{"compound": "pristine titanium (0001) substrate", "system": "surface Ti atom (bonded to 2 H and 9 Ti, and to 2 C and Si of the adsorbate; 0.5 Å above the adsorbate-free surface's top heavy atom) beside reacted SiMe3Cl (split into C3H7Si (on Ti), 2 × H (on Ti) and Cl (on Ti)), surface coverage 0.84 nm⁻²", "method": "RPBE ΔSCF on r2SCAN+rVV10 geometries", "remark": "its lab check passed, but had no case like this; other products may be lower", "Ti 2p3/2 core-level binding energy relative to EF (calibrated against one experimental peak) [eV]": 454.03, "Ti 2p3/2 BE shift from the substrate signal [eV]": 0.30}
{"compound": "the gas-phase oxidative addition Ru(C6H6) + PH3 → RuH(C6H6)(PH2)", "method": "ωB97X-D3(BJ) (ωB97X-V for some structures)", "activation entropy at 298 K and 1 bar relative to the separated reactants on the singlet surface [J/(mol K)]": -155.5, "ZPE contribution to ΔH‡ relative to the separated reactants on the singlet surface [kJ mol⁻¹]": 8.2}
{"compound": "β-PbF2 (111) facet", "system": "reaction Pb* + 2 F* + pyridine(g) → Pb vacancy + PbF2(py)(g) (py = pyridine) at a top Pb atom (originally bonded to 7 F), cell area 1.35 nm²", "method": "rev-vdW-DF2//r2SCAN+rVV10", "remark": "not checked against measurements; the vacancy's form may be peculiar to r2SCAN+rVV10", "energy of the overall reaction per atom removed [eV]": 2.42}
{"compound": "chlorinated monoclinic HfO2(-111), with 9.2 Cl per nm²", "system": "ligand transfer Cl* + SiI(CH3)3 → I* + SiCl(CH3)3, which hands I to a top Hf atom (originally bonded to 4 O and 3 Cl), 1.31 nm² cell", "method": "RPBE//r2SCAN+rVV10", "remark": "not checked against measurements; a far lower form of the product probably exists; includes a rearrangement after desorption; includes the strain of a crowded layer", "energy change on desorption of the gaseous product [eV]": -2.69}
{"compound": "α-cristobalite SiO2(101) with 4.9 single silanols per nm²", "system": "reaction OH* + EtOH → OEt* + H2O (surface group's replacement), 1.63 nm² cell", "method": "r2SCAN+rVV10", "highest occupied level of the slab relative to the vacuum level before the reaction [eV]": -8.31, "lowest unoccupied orbital energy of the unreacted slab on the vacuum scale [eV]": -1.59, "Δμz per cell at the TS relative to the surface before reaction (z along the outward normal) [e Å]": 0.44}
{"compound": "H_i in a-In-Ga-Zn-O (In:Ga:Zn = 3:1:2)", "system": "EF at CBM, ½H2 as reference state, 168-atom structure no. 7", "method": "HSE06 (relaxed in HSE06)", "remark": "a learned potential made the glass; the activation energy is too high, to judge by measurements", "sum of the lowest formation energy and the long-range migration barrier, charge +1 [eV]": 0.09}
{"compound": "adsorbed tantalum cluster of 4 atoms on clean ZrN(100)", "system": "adsorption only, no surface reaction", "method": "RPBE", "remark": "the same calculation in r2SCAN+rVV10 missed its lab check; the program warned about an electronic state", "E(heaped or upright) − E(flat-lying) [eV]": 2.29}
{"compound": "Al4Sb3As", "space_group": "P-43m, #215", "system": "Au at the Al position, ordered phase of the alloy", "method": "DD-RSH-CAM", "full width at half maximum of the emission band at 300 K for hole capture at charge -2 [eV]": 0.19}
{"compound": "reaction Ru(dmbd)(CO)3* → Ru(CH3C(CH)C(CH2)CH3)(CO)3* + H* on Ru(10-15) precovered with 1.2 dmbd per nm²", "system": "1.69 nm² cell, dmbd: 2,3-dimethylbutadiene", "method": "RPBE//rev-vdW-DF2", "remark": "an adsorbed state may be short-lived", "energy barrier for the surface reaction from the adsorbed initial state [eV]": 0.88}
{"compound": "reaction Rh(EtCp)(chd)(g) + 7/2 N2H4(g) → Rh(s) + C6H6(g) + 7 HCN(g) + 9 H2(g)", "system": "chd: 1,3-cyclohexadiene", "method": "rev-vdW-DF2", "remark": "this method missed its lab check, putting depositions too far uphill", "reaction energy without zero-point or thermal corrections [eV]": 8.49, "reaction free energy at 200 °C with each gas at 1 bar [eV]": -2.33, "reaction free energy at 300 °C with each gas at 1 bar [eV]": -4.07, "reaction free energy at 400 °C with each gas at 1 bar [eV]": -5.84}
{"compound": "the gas-phase dissociative ionization e⁻ + ScCl2(NEt2) → ScCl(NEt2) + Cl⁺ + 2 e⁻", "method": "B2GP-PLYP-D3(BJ)//ωB97X-D3(BJ)", "remark": "not checked against measurements", "thermodynamic energy threshold E_thr at 0 K [eV]": 18.30}
{"compound": "aluminium nitride", "system": "W at the Al position, charge +2, spin 1/2, about Cs symmetry, nucleus: Al with 4 N at 1.86 to 1.95 Å, 3.21 Å from the atom with the most spin, mean of 2 alike", "method": "HSE", "²⁷Al nuclear quadrupole coupling constant (NQCC) [MHz]": 7.26, "asymmetry of the EFG tensor": 0.49, "integrated spin magnetization in the atom's Voronoi volume [electrons]": 0.006, "atomic s spin population ρs (PAW sphere) [electrons]": 0.001, "l = 1 component of the spin population in the atom's PAW sphere [electrons]": 0.002, "d-projected spin magnetization within the atom's PAW sphere [electrons]": 0.001}
{"compound": "β-Si3N4 (0001) with surface densities of 6.0 nm⁻² for NH2 and 6.0 nm⁻² for NH", "system": "C atom (in C8H21N3Ta; bonded to N and 3 C) of the adsorbed product of the step N-Ta(NtBu)(NEt2)2* + NH3 → N-Ta(NtBu)(NH2)(NEt2)* + HNEt2 (earlier: Ta(NtBu)(NEt2)3 binds at N-H and loses NEt2 as HNEt2), surface coverage 0.67 nm⁻²", "method": "r2SCAN ΔSCF on r2SCAN+rVV10 geometries", "remark": "not checked against measurements; the product may have lower forms", "core-level C 1s binding-energy shift (relative to C bonded to N and 3 C in gaseous Ta(NtBu)(NEt2)3) [eV]": -0.65, "initial-state part of the C 1s shift (relative to C bonded to N and 3 C in gaseous Ta(NtBu)(NEt2)3) [eV]": 0.01, "final-state (screening) part of the C 1s shift (relative to C bonded to N and 3 C in gaseous Ta(NtBu)(NEt2)3) [eV]": -0.66}
{"compound": "aqueous-phase scission of the indium–nitrogen bond in In(OH)F(H2O)-NHIn(OH)2(H2O) (a molecular model for InN) by H3PO4", "system": "with 3 extra explicit water molecules and 1 M etchant, route where the new group first attaches to the metal", "method": "r2SCAN-D4/SMD//B3LYP-D4", "remark": "this method missed its lab check; includes the metal's uptake of water; the metal may hold too few waters; forms with a further bridge, which can be much lower, were left out", "G(reactant complex) − G(separated reactants) at 25 °C [kJ mol⁻¹]": -95.6, "Gibbs free energy of the first transition state (In-O bond formation) relative to the separated reactants at 25 °C [kJ mol⁻¹]": -74.9, "Gibbs free energy of the intermediate (bond intact, new non-water ligand on the metal) relative to the separated reactants at 25 °C [kJ mol⁻¹]": -109.8, "ΔG‡ of the second TS (In–N scission with H transfer, 25 °C) measured from the separated reactants [kJ mol⁻¹]": -42.5, "Gibbs energy ΔG of the post-reactive complex relative to the reactants at infinite separation (25 °C) [kJ mol⁻¹]": -133.0}
{"compound": "bare β-Ga2O3(010)", "system": "C atom (in C2H5Zn; bonded to 3 H and C) of reacted ZnEt2 (split into C2H5Zn (on Ga and O) and C2H5 (on Ga)), coverage 0.73 per nm²", "method": "PBEsol ΔSCF on r2SCAN+rVV10 geometries", "remark": "not checked against measurements; the surface is metastable, as it has a lower form; other products may be lower", "C 1s chemical shift with respect to C bonded to 3 H and C in diethylzinc vapor [eV]": 0.14}
{"compound": "amorphous InZnO_x (In/Zn = 5/1)", "system": "O atom (bonded to 4 In; 2.69 Å from the defect) at an O vacancy (charge +2; the missing O was bonded to 4 In; nearest metals In at 2.4 Å, In at 2.4 Å, In at 2.5 Å, In at 2.6 Å and Zn at 3.7 Å)", "method": "r²SCAN", "remark": "such values missed their lab check; a learned potential made the glass", "¹⁷O QCC (C_Q) [MHz]": -2.43, "asymmetry ηQ of the quadrupole coupling tensor": 0.41}